Calculated properties

Formula & Method & Remark & Shortest Fe-Fe distance [Å] \\
\hline
the Σ3 (112)[1-10] symmetric tilt grain boundary in bcc Fe & r2SCAN & r2SCAN probably overstates its magnetism & 2.45 \\